cubic CuNi3Al4 (space group Im-3m) by DFT-LDA (remark: doubtful: it includes the strain energy of another functional's geometry) => enthalpy of mixing ΔH_mix from the Pm-3m end members NiAl and CuAl -22.89 meV atom⁻¹